Simulation summary

r2SCAN+rVV10 on rescaled PBEsol geometries gives the Cd solute atom at the (111) surface of cubic nickel in No. 225 (substitutional Cd on an edge Ni site of the {100}-microfaceted (A) step of unreconstructed (557), terrace width 12.0 Å, Cd spacing 7.3 Å along the step) a magnetic moment of Cd of 0.0 μB.